Simulation summary

Q: What does r2SCAN meta-GGA give for Ba2 Bi1 O4 [C2, monoclinic]?
A: The stiffness coefficient c<sub>46</sub> is -5.3 GPa.

Task: estimate the r2SCAN meta-GGA result for Cu2AlBSe4 [I-4].
Answer: stiffness coefficient c<sub>11</sub> 117 GPa, stiffness coefficient c<sub>12</sub> 61.9 GPa, stiffness coefficient c<sub>13</sub> 67.4 GPa, stiffness coefficient c<sub>33</sub> 121 GPa, stiffness coefficient c<sub>44</sub> 52.5 GPa and stiffness coefficient c<sub>66</sub> 52.9 GPa

Task: estimate the r2SCAN+rVV10 and r2SCAN result for 3R-ZrCl2 [R3m].
Answer: stiffness coefficient c<sub>11</sub> 145 GPa, stiffness coefficient c<sub>12</sub> 27.8 GPa, stiffness coefficient c<sub>13</sub> 11.5 GPa, stiffness coefficient c<sub>33</sub> 38.8 GPa, stiffness coefficient c<sub>44</sub> 8.8 GPa and stiffness coefficient c<sub>14</sub> 2.2 GPa

Task: estimate the r2SCAN and PBEsol+U result for S8 Tl1 V5 [Cm, monoclinic].
Answer: stiffness coefficient c<sub>44</sub> 44.6 GPa, stiffness coefficient c<sub>55</sub> 35.0 GPa, stiffness coefficient c<sub>66</sub> 43.4 GPa, stiffness coefficient c<sub>15</sub> 1.2 GPa, stiffness coefficient c<sub>25</sub> 7.1 GPa and stiffness coefficient c<sub>35</sub> 13.0 GPa

Q: What does r2SCAN+rVV10 and r2SCAN give for Ba1 Nb1 S6 Ta1 [P3, trigonal]?
A: The stiffness coefficient c<sub>15</sub> is -5.8 GPa.

Task: estimate the r2SCAN+rVV10 and r2SCAN result for CaBr<sub>2</sub>·6H<sub>2</sub>O [P321, trigonal].
Answer: stiffness coefficient c<sub>11</sub> 46.2 GPa, stiffness coefficient c<sub>12</sub> 28.1 GPa, stiffness coefficient c<sub>13</sub> 13.0 GPa, stiffness coefficient c<sub>33</sub> 38.5 GPa, stiffness coefficient c<sub>44</sub> 12.3 GPa and stiffness coefficient c<sub>14</sub> 0.5 GPa

Task: estimate the r2SCAN meta-GGA result for O9 P3 Sb1 [Cc, monoclinic].
Answer: stiffness coefficient c<sub>11</sub> 83.1 GPa, stiffness coefficient c<sub>12</sub> 24.1 GPa, stiffness coefficient c<sub>13</sub> 29.9 GPa, stiffness coefficient c<sub>22</sub> 55.6 GPa, stiffness coefficient c<sub>23</sub> 36.7 GPa and stiffness coefficient c<sub>33</sub> 91.2 GPa

Q: What does r2SCAN meta-GGA give for Cu2CdSiTe2S2 [Fmm2]?
A: The stiffness coefficient c<sub>11</sub> is 102 GPa, the stiffness coefficient c<sub>12</sub> is 31.8 GPa, the stiffness coefficient c<sub>13</sub> is 55.0 GPa, the stiffness coefficient c<sub>22</sub> is 113 GPa, the stiffness coefficient c<sub>23</sub> is 47.6 GPa and the stiffness coefficient c<sub>33</sub> is 81.3 GPa.

Task: estimate the r2SCAN meta-GGA result for Mg3InGaO6 [R3m].
Answer: stiffness coefficient c<sub>11</sub> 232 GPa, stiffness coefficient c<sub>12</sub> 124 GPa, stiffness coefficient c<sub>13</sub> 101 GPa, stiffness coefficient c<sub>33</sub> 237 GPa, stiffness coefficient c<sub>44</sub> 58.5 GPa and stiffness coefficient c<sub>14</sub> -5.9 GPa

Q: What does r2SCAN meta-GGA give for Ir1 P1 S1 [P2<sub>1</sub>3, cubic]?
A: The stiffness coefficient c<sub>11</sub> is 459 GPa, the stiffness coefficient c<sub>12</sub> is 77.8 GPa and the stiffness coefficient c<sub>44</sub> is 112 GPa.

Q: What does r2SCAN meta-GGA give for β-NaGaO<sub>2</sub>?
A: The stiffness coefficient c<sub>11</sub> is 119 GPa, the stiffness coefficient c<sub>12</sub> is 86.8 GPa, the stiffness coefficient c<sub>13</sub> is 38.9 GPa, the stiffness coefficient c<sub>22</sub> is 140 GPa, the stiffness coefficient c<sub>23</sub> is 71.9 GPa and the stiffness coefficient c<sub>33</sub> is 119 GPa.

Q: What does r2SCAN meta-GGA give for MgZnO2 [Pmc21]?
A: The stiffness coefficient c<sub>44</sub> is 46.7 GPa, the stiffness coefficient c<sub>55</sub> is 46.5 GPa and the stiffness coefficient c<sub>66</sub> is 44.9 GPa.

Q: What does r2SCAN meta-GGA give for BaB4O7 [Pmn21]?
A: The stiffness coefficient c<sub>11</sub> is 313 GPa, the stiffness coefficient c<sub>12</sub> is 104 GPa, the stiffness coefficient c<sub>13</sub> is 84.0 GPa, the stiffness coefficient c<sub>22</sub> is 348 GPa, the stiffness coefficient c<sub>23</sub> is 73.1 GPa and the stiffness coefficient c<sub>33</sub> is 344 GPa.

Task: estimate the r2SCAN meta-GGA result for CaH4C4O6 [C2221].
Answer: stiffness coefficient c<sub>11</sub> 126 GPa, stiffness coefficient c<sub>12</sub> 21.5 GPa, stiffness coefficient c<sub>13</sub> 37.1 GPa, stiffness coefficient c<sub>22</sub> 140 GPa, stiffness coefficient c<sub>23</sub> 32.4 GPa and stiffness coefficient c<sub>33</sub> 65.7 GPa

Task: estimate the r2SCAN meta-GGA result for Ba2 Lu2 O5 [Ima2, orthorhombic].
Answer: stiffness coefficient c<sub>11</sub> 148 GPa, stiffness coefficient c<sub>12</sub> 78.6 GPa, stiffness coefficient c<sub>13</sub> 65.2 GPa, stiffness coefficient c<sub>22</sub> 167 GPa, stiffness coefficient c<sub>23</sub> 60.0 GPa and stiffness coefficient c<sub>33</sub> 162 GPa

Task: estimate the r2SCAN+rVV10 and r2SCAN result for (H<sub>3</sub>O)Al(H<sub>5</sub>O<sub>2</sub>)F<sub>5</sub>·2H<sub>2</sub>O [Pc, monoclinic].
Answer: stiffness coefficient c<sub>44</sub> 13.3 GPa, stiffness coefficient c<sub>55</sub> 10.6 GPa, stiffness coefficient c<sub>66</sub> 16.7 GPa, stiffness coefficient c<sub>15</sub> 9.8 GPa, stiffness coefficient c<sub>25</sub> -3.2 GPa and stiffness coefficient c<sub>35</sub> -13.2 GPa

Q: What does r2SCAN and HSE06 give for Ba1 Cu4 O17 P4 Ti1 [P42<sub>1</sub>2, tetragonal]?
A: The stiffness coefficient c<sub>11</sub> is 178 GPa, the stiffness coefficient c<sub>12</sub> is 21.2 GPa, the stiffness coefficient c<sub>13</sub> is 52.0 GPa, the stiffness coefficient c<sub>33</sub> is 114 GPa, the stiffness coefficient c<sub>44</sub> is 25.1 GPa and the stiffness coefficient c<sub>66</sub> is 50.5 GPa.

Q: What does r2SCAN meta-GGA give for Ca1 F8 Zn3 [Cm, monoclinic]?
A: The stiffness coefficient c<sub>46</sub> is 1.1 GPa.

Task: estimate the r2SCAN meta-GGA result for Ag2 B1 Ga1 S4 [I-4, tetragonal].
Answer: stiffness coefficient c<sub>11</sub> 112 GPa, stiffness coefficient c<sub>12</sub> 68.6 GPa, stiffness coefficient c<sub>13</sub> 69.5 GPa, stiffness coefficient c<sub>33</sub> 94.3 GPa, stiffness coefficient c<sub>44</sub> 18.6 GPa and stiffness coefficient c<sub>66</sub> 36.2 GPa

Task: estimate the r2SCAN meta-GGA result for Cd1 Se8 Zn7 [F-43m, cubic].
Answer: stiffness coefficient c<sub>11</sub> 85.4 GPa, stiffness coefficient c<sub>12</sub> 51.9 GPa and stiffness coefficient c<sub>44</sub> 37.3 GPa

Q: What does r2SCAN+U and HSE06 give for CaLaFeSnO6 [Pc]?
A: The stiffness coefficient c<sub>44</sub> is 97.3 GPa, the stiffness coefficient c<sub>55</sub> is 83.9 GPa, the stiffness coefficient c<sub>66</sub> is 75.4 GPa, the stiffness coefficient c<sub>15</sub> is 2.0 GPa, the stiffness coefficient c<sub>25</sub> is 3.1 GPa and the stiffness coefficient c<sub>35</sub> is -4.3 GPa.

Q: What does r2SCAN+rVV10 and r2SCAN give for Al2 As3 In1 [Cc, monoclinic]?
A: The stiffness coefficient c<sub>44</sub> is 34.2 GPa, the stiffness coefficient c<sub>55</sub> is 33.9 GPa, the stiffness coefficient c<sub>66</sub> is 42.4 GPa, the stiffness coefficient c<sub>15</sub> is 11.9 GPa, the stiffness coefficient c<sub>25</sub> is -11.8 GPa and the stiffness coefficient c<sub>35</sub> is 0.1 GPa.

Task: estimate the r2SCAN+rVV10 and r2SCAN result for Mg2 Se1 Te1 [Cm, monoclinic].
Answer: stiffness coefficient c<sub>11</sub> 72.0 GPa, stiffness coefficient c<sub>12</sub> 27.8 GPa, stiffness coefficient c<sub>13</sub> 32.6 GPa, stiffness coefficient c<sub>22</sub> 69.8 GPa, stiffness coefficient c<sub>23</sub> 36.4 GPa and stiffness coefficient c<sub>33</sub> 63.0 GPa

Q: What does r2SCAN meta-GGA give for Cu1 In1 S4 Si1 [I-4, tetragonal]?
A: The stiffness coefficient c<sub>16</sub> is -1.5 GPa.